DFT results

formula; system; functional; remark; Ns↑ − Ns↓ in the atom's PAW sphere [electrons]; p spin population ρp inside the atom's PAW sphere [electrons]; net spin of d character in the atom's projector augmented-wave sphere [electrons]
amorphous InGaZnO4 of low density (5.24 g/cm³); "Ga atom (neighbours O at 1.83, 1.84 and 1.86 Å; nearest metal Ga at 3.06 Å; 1.82 Å from the defect) with the most spin in its sphere at an O vacancy (charge +1; the missing O was bonded to 2 In and 1 Ga; nearest metals Ga at 1.8 Å, In at 2.3 Å, In at 2.4 Å, Ga at 3.2 Å and In at 3.4 Å)"; HSE06 on r²SCAN geometries; "a learned potential made the glass; this form is never the stable one in HSE06"; 0.112; 0.105; 0.010
amorphous InGaZnO_x (In/Ga/Zn molar ratio 1/4/1); "Zn atom (neighbours O at 1.89, 1.94, 2.07 and 2.14 Å; nearest metal Ga at 2.76 Å; 2.69 Å from the defect) at an O vacancy holding two H (charge +1; as two H on metals; the missing O was bonded to 3 Ga and 1 Zn; nearest metals Ga at 1.8 Å, Ga at 2.0 Å, Ga at 2.4 Å, Zn at 2.5 Å and Ga at 3.5 Å)"; HSE06 on r²SCAN geometries; "a learned potential made the glass; the structure isn't a minimum in HSE06; this form is never the stable one in HSE06"; -0.001; -0.002; 0.000